Calculated properties

| Formula | Space group | System | Functional | Result |
|---|---|---|---|---|
| La2CoMnO6 | P21/c | - | GGA-PBEsol | mean density of states in a window of roughly ±0.4 eV centred on E_F 0.396 states/eV per atom; spin polarization near E_F -68.00 %; largest on-site spin moment 2.617 μB |
| titanium selenide Ti3Se5 | P-1, No. 2 | neutral Ti vacancy (site 4 of 4), 32-atom simulation cell | r²SCAN | mean density of states in a window of roughly ±0.4 eV centred on E_F 0.489 states/eV per atom |
| scandium titanium nitride ScTi5N6 | C2/m, No. 12 | S incorporated on the N sublattice (site 2 of 2), 1 out of 24 | LDA | mean density of states in a window of roughly ±0.4 eV centred on E_F 0.391 states/eV per atom |
| ordered AlTe0.25S0.75 | Pm-3m, No. 221 | - | r²SCAN | mean density of states in a window of roughly ±0.4 eV centred on E_F 0.323 states/eV per atom |
| In4Se3S2 | C2/m, No. 12 | Zn incorporated on the In sublattice (next to 3 S and 3 Se), 1 out of 12 | LDA | mean density of states in a window of roughly ±0.4 eV centred on E_F 0.224 states/eV per atom |
| platinum gallium phosphide Pt5GaP | P4/mmm, No. 123 | neutral native Pt interstitial, 28-atom simulation cell | r²SCAN | mean density of states in a window of roughly ±0.4 eV centred on E_F 0.316 states/eV per atom |
| ordered Mn2FeGe0.5Si0.5 | P-4m2, No. 115 | - | r²SCAN | mean density of states in a window of roughly ±0.4 eV centred on E_F 0.915 states/eV per atom; spin polarization near E_F -9.99 %; largest on-site spin moment 2.751 μB |
| CsCl-type TiRu | - | Y incorporated on the Ru sublattice, 1 out of 16 | HSE06 | mean density of states in a window of roughly ±0.4 eV centred on E_F 0.329 states/eV per atom |
| potassium ruthenium bromide K2RuBr6 | Fm-3m, No. 225 | - | vdW-DF-cx | mean density of states in a window of roughly ±0.4 eV centred on E_F 0.489 states/eV per atom; spin polarization near E_F -70.65 %; largest on-site spin moment 1.405 μB |
| Hf3ZrC3N | Cm, No. 8 | - | BLYP | mean density of states in a window of roughly ±0.4 eV centred on E_F 0.169 states/eV per atom |
| V5BGe3 | P63/mcm, No. 193 | Cr incorporated on the vanadium sublattice (8-fold site), 1 out of 20 | LDA | mean density of states in a window of roughly ±0.4 eV centred on E_F 0.798 states/eV per atom |
| TiSi4TaC6 | P3m1, No. 156 | - | mTASK | mean density of states in a window of roughly ±0.4 eV centred on E_F 0.148 states/eV per atom |
| Rh6In3B2Sn2 | P-62m, No. 189 | neutral In-on-Sn antisite, 26-atom simulation cell | HISS | mean density of states in a window of roughly ±0.4 eV centred on E_F 0.282 states/eV per atom |
| HfWTi2O8 | P-4m2 | N substituting for O (next to 1 Ti and 2 W), 3.12% N | r²SCAN | mean density of states in a window of roughly ±0.4 eV centred on E_F 0.237 states/eV per atom |
| chromium gallium arsenide Cr6GaAs | Pm-3, No. 200 | - | TM | mean density of states in a window of roughly ±0.4 eV centred on E_F 0.749 states/eV per atom |
| Mg4La2IrRh | Amm2 | - | vdW-DF-C09 | mean density of states in a window of roughly ±0.4 eV centred on E_F 0.659 states/eV per atom |
| intermetallic FeCo23Ni6Cu6 | P31m, No. 157 | - | r²SCAN | mean density of states in a window of roughly ±0.4 eV centred on E_F 0.744 states/eV per atom; spin polarization near E_F -63.48 %; largest on-site spin moment 2.837 μB |
| ordered Hf0.6Zr0.4Se1.2Te0.8 | P3m1, No. 156 | - | LDA | mean density of states in a window of roughly ±0.4 eV centred on E_F 0.259 states/eV per atom |
| intermetallic PdIn | Pm-3m, No. 221 | Cd incorporated on the Pd sublattice, 1 out of 16 | LDA | mean density of states in a window of roughly ±0.4 eV centred on E_F 0.341 states/eV per atom |
| zirconium bismuth arsenide Zr2BiAs | P63/mmc, No. 194 | Mg incorporated on the Bi sublattice, 1 out of 8 | HISS | mean density of states in a window of roughly ±0.4 eV centred on E_F 0.325 states/eV per atom |
| intermetallic HfV8W3 | P3m1, No. 156 | - | r2SCAN+rVV10 | mean density of states in a window of roughly ±0.4 eV centred on E_F 0.636 states/eV per atom |
| intermetallic Mg3Pd12Al | P4/mmm, No. 123 | neutral Pd vacancy (site 4 of 5), 32-atom simulation cell | r2SCAN+SOC | mean density of states in a window of roughly ±0.4 eV centred on E_F 0.743 states/eV per atom |
| intermetallic Sc4FeRh3 | I4/mmm, No. 139 | neutral Sc vacancy, 32-atom simulation cell | GGA-PBEsol | mean density of states in a window of roughly ±0.4 eV centred on E_F 0.679 states/eV per atom; spin polarization near E_F -25.35 %; total spin moment per cell 2.039 μB; largest on-site spin moment 1.453 μB |
| intermetallic VRh7 | Fm-3m, No. 225 | - | r²SCAN | mean density of states in a window of roughly ±0.4 eV centred on E_F 1.054 states/eV per atom |